Q: What does rev-vdW-DF2 give for gaseous Nb2(OiPr)8(OMe)2 (from the crystal with space group P-1, 1 formula unit per primitive cell, hypothetical packing copied from the Ta analogue)?
A: The electric dipole moment is 0.00 D, the lowest harmonic vibrational frequency is 22 cm^-1, the average niobium–oxygen bond length is 1.998 Å and the ⟨d(Nb–Nb)⟩ for bridged pairs is 3.499 Å.